{"compound": "rhombohedral tin carbide(11-20) slab", "space_group": "#166", "system": "3.5 Å thick", "method": "r2SCAN", "average nearest-neighbor distance [Å]": 1.779, "geometric slab thickness excluding atomic radii [Å]": 2.332, "shortest interatomic distance [Å]": 1.278}
{"compound": "Li12BiSb3", "space_group": "Imm2", "method": "SevenNet-l3i5 (machine-learned potential)", "average volume per atom [Å^3/atom]": 20.3}
{"compound": "orthorhombic LaCo2Zn5", "space_group": "#71", "method": "LDA", "DOS near EF (about ±0.2 eV) [states/eV per atom]": 0.577}
{"compound": "monoclinic thallium metaphosphate(001) slab", "space_group": "#14", "system": "18.1 Å thick", "method": "HSE12s", "computed minimum vertical band gap [eV]": 5.331}
{"compound": "Ta4BiS7", "space_group": "R-3m", "system": "far pair", "method": "TM", "DOS near EF (about ±0.4 eV) [states/eV per atom]": 0.502}
{"compound": "Hf2Ti6C5", "space_group": "Cm", "system": "V substituting for Hf (4-fold site), 1 in 4", "method": "HSE06", "DOS near EF (about ±0.4 eV) [states/eV per atom]": 0.331}
{"compound": "tetragonal Cu9Al2Ge", "space_group": "#123", "system": "neutral Cu vacancy defect (site 1 of 4), supercell of 48 atoms", "method": "r2SCAN", "DOS near EF (about ±0.4 eV) [states/eV per atom]": 0.286}
{"compound": "Ti3MoCo2Ge3", "space_group": "Amm2", "method": "r2SCAN", "average volume per atom [Å^3/atom]": 14.2}
{"compound": "tetragonal Sr4Au2N(100) slab", "space_group": "#139", "system": "7.6 Å thick", "method": "r2SCAN", "average nearest-neighbor distance [Å]": 2.710, "geometric slab thickness excluding atomic radii [Å]": 5.670, "shortest interatomic distance [Å]": 2.516}
{"compound": "Ga3Al2P2Sb3", "space_group": "Cm", "method": "PBEsol", "lowest zone-center optical phonon frequency (negative if imaginary) [cm^-1]": 48.65}
{"compound": "trigonal Hf3SSe3Te2", "space_group": "#156", "method": "vdW-DF-cx", "DOS near EF (about ±0.4 eV) [states/eV per atom]": 0.210}
{"compound": "trigonal Nb2CN", "space_group": "#156", "system": "neutral H in an interstitial position, relative to the pure elements, supercell of 32 atoms", "method": "mBEEF", "remark": "doubtful: it includes the strain energy of another functional's geometry", "E_form [eV]": 1.52}
{"compound": "monoclinic CdSn2I6", "space_group": "#12", "method": "HSE12s", "computed electronic band gap [eV]": 2.37}
{"compound": "YScCS", "space_group": "R3m", "system": "N substituting for C, 1 in 13", "method": "LDA", "remark": "doubtful: it includes the strain energy of another functional's geometry", "substitutional energy [eV]": -3.79}
{"compound": "cubic Sc3SiC", "space_group": "#221", "system": "As on the Si site, 1 of 7 replaced", "method": "r2SCAN", "lattice constant a [Å]": 4.418, "mean dopant–neighbour distance over the 12 closest atoms [Å]": 3.151, "atomic volume change ΔΩ/Ω0 [%]": -0.005}
{"compound": "triclinic Cs6Na2Pb7Sb", "space_group": "#1", "system": "close dopant pair", "method": "r2SCAN", "minimum distance between the two antimony atoms [Å]": 4.413}
{"compound": "OsBiSe", "space_group": "P21/c", "system": "(100) surface, 12.0 Å film", "method": "r2SCAN", "average nearest-neighbor distance [Å]": 2.512, "geometric slab thickness excluding atomic radii [Å]": 10.35, "shortest interatomic distance [Å]": 2.354}
{"compound": "tetragonal V8Au(101) slab", "space_group": "#139", "system": "8.7 Å thick", "method": "PBEsol", "E_vac − EF [eV]": 3.81}
{"compound": "orthorhombic Yb5Cu2Cd", "space_group": "#69", "system": "Ta on the Yb site (3-fold site), 1 of 20 replaced", "method": "PBEsol", "remark": "doubtful", "DOS near EF (about ±0.4 eV) [states/eV per atom]": 5.004}
{"compound": "cubic WMnFeAl", "space_group": "#216", "method": "r2SCAN", "ν_VRH": 0.242, "longitudinal sound speed in the polycrystalline material [km s⁻¹]": 6.684, "polycrystalline transverse sound velocity [km s⁻¹]": 3.898, "Debye temperature from elastic constants [K]": 557.6}
{"compound": "monoclinic gallium(III) sulfide", "experiment": "band gap 3.2 eV", "method": "r2SCAN", "computed width of the largest electronic gap close to EF [eV]": 2.326, "computed occupied-unoccupied gap [eV]": 2.326}
{"compound": "AcZnPO", "space_group": "R-3m", "system": "neutral H interstitial, 32-atom cell, from the pure elements", "method": "LDA", "remark": "doubtful: it includes the strain energy of another functional's geometry", "E_form [eV]": 1.05}
{"compound": "monoclinic Au5Ag2", "space_group": "#15", "method": "r2SCAN", "DOS near EF (about ±0.4 eV) [states/eV per atom]": 0.257}
{"compound": "Mg2Sc2Cu", "space_group": "I4/mmm", "system": "(110) surface, 4.6 Å film", "method": "PBEsol", "DOS near EF (about ±0.2 eV) [states/eV per atom]": 0.963}